Calculated properties

PBEsol+D3(BJ) predicts that a neutral Zn vacancy in MgZnO2 (R3m) (28-atom cell) has a net spin moment of the cell of 2 μB and a largest spin moment on one atom of 0.335 μB.